Simulation summary

zinc-blende SiGe [F-43m], interstitial H next to interstitial O, an ordered alloy, charge 0, spin 1/2, about Cs symmetry, nucleus: Ge with 3 Si at 2.38 to 2.39 Å and 1 O at 2.60 Å, with the most spin by PBEsol on HSE06 geometries (remark: this charge is never the stable one; the isotropic part lacks core polarization) => isotropic ⁷³Ge hyperfine constant -72.2 MHz, uniaxial part (A∥ − A_iso)/2 of the Ge-73 hyperfine tensor -15.9 MHz
α-germanium, substitutional N, at the measured lattice, charge 0, spin 1/2, about C3v symmetry, nucleus: Ge with 4 Ge at 2.45 to 2.48 Å, 4.21 Å from the atom with the most spin, mean of 3 alike by r2SCAN on HSE06 geometries (remark: probably depends on the cell's size; sensitive to the k-mesh; rough, as it's sensitive to the k-mesh; the isotropic part lacks core polarization) => isotropic ⁷³Ge hyperfine constant -2.53 MHz, uniaxial part (A∥ − A_iso)/2 of the Ge-73 hyperfine tensor -0.50 MHz